Calculated properties

Crystal & Symmetry & System & Theory & V/N [Å³/atom] \\
\hline
Mn$_{3}$CrHf$_{2}$ & R$\bar{3}$m, no. 166 & +1.2% biaxial strain in the (10-10) plane & PET-OMat-S (machine-learned potential) & 15 \\